Calculated properties

Compound  System  Method  Remark  Isotropic part of the ²⁹Si hyperfine tensor [MHz]  Anisotropic ²⁹Si hyperfine constant b (A∥ = a + 2b) [MHz]
4H-silicon carbide  Si_C-Ti_Si, 4H polytype, charge +1, spin 1/2, on the quasi-cubic site of C and the quasi-cubic site of Si, about C3v symmetry, nucleus: Si with 4 C at 1.89 to 1.90 Å, 3.36 Å from the atom with the most spin  PBEsol on HSE06 geometries  the isotropic part lacks core polarization  -15.0  -0.28
Si (silicon)  N_Si-Se_Si, charge 0, spin 1/2, about C3v symmetry, nucleus: Si with 4 Si at 2.36 Å, 5.88 Å from the atom with the most spin, mean of 6 alike  r2SCAN on HSE06 geometries  the cell is far too small for this state; sensitive to the k-mesh; the isotropic part lacks core polarization  -14.5  -0.43